DFT results

| Compound | Symmetry | System | Functional | Remark | Electron affinity [eV] |
|---|---|---|---|---|---|
| NiWO4 | P21/c | (001) surface, 7.5 Å film | GGA-PBEsol | doubtful: the cell's symmetry or starting geometry may have kept it from a lower structure | 5.67 |
| zinc metatitanate (ZnTiO3) | P-1, #2 | (001) face, film 10.0 angstroms in thickness | r²SCAN | - | 4.17 |